Rh4GaGe3 (R3); r2SCAN; Re(ε) at 633 nm: 19; optical dielectric constant (imaginary part, 633 nm): 19
Zr5Cu4Zn (P4/mmm); r2SCAN; Re(ε) at 633 nm: -2.2; optical dielectric constant (imaginary part, 633 nm): 17
Pd2Cu2Al3 (R-3m); r2SCAN; Re(ε) at 633 nm: -5.3; optical dielectric constant (imaginary part, 633 nm): 3.2
La2Ir7 (R-3m); r2SCAN; Re(ε) at 633 nm: -7.1; optical dielectric constant (imaginary part, 633 nm): 33
La2RhCuGe2 (P-6m2); r2SCAN; Re(ε) at 633 nm: -2.7; optical dielectric constant (imaginary part, 633 nm): 8.2
Ti4AlPN2 (P-6m2); r2SCAN; Re(ε) at 633 nm: 6.1; optical dielectric constant (imaginary part, 633 nm): 22
Hf2Zr6Pd3Ag (P4/mmm); r2SCAN; Re(ε) at 633 nm: -4.2; optical dielectric constant (imaginary part, 633 nm): 30
MgHf2Ag (P4mm); r2SCAN; Re(ε) at 633 nm: -2.0; optical dielectric constant (imaginary part, 633 nm): 25
Zr6Ni16Ga7 (Fm-3m); r2SCAN; Re(ε) at 633 nm: -6.1; optical dielectric constant (imaginary part, 633 nm): 25
Ca2Zn (I4/mcm); r2SCAN; Re(ε) at 633 nm: -12; optical dielectric constant (imaginary part, 633 nm): 4.4
La3AsP2 (I4/mmm); r2SCAN+rVV10; Re(ε) at 633 nm: 8.2; optical dielectric constant (imaginary part, 633 nm): 8.3
CsNb6S8 (P-3); r2SCAN; Re(ε) at 633 nm: 10; optical dielectric constant (imaginary part, 633 nm): 11
Ba2ZnN (Pnma); r2SCAN+rVV10; Re(ε) at 633 nm: 3.6; optical dielectric constant (imaginary part, 633 nm): 6.6
Hf3ZrPd2 (P4mm); r2SCAN; Re(ε) at 633 nm: -2.5; optical dielectric constant (imaginary part, 633 nm): 31
Y2ScRhPd2Sn3 (Amm2); r2SCAN; Re(ε) at 633 nm: 10; optical dielectric constant (imaginary part, 633 nm): 20
PtCu2Sn4 (R-3m); r2SCAN; Re(ε) at 633 nm: -11; optical dielectric constant (imaginary part, 633 nm): 25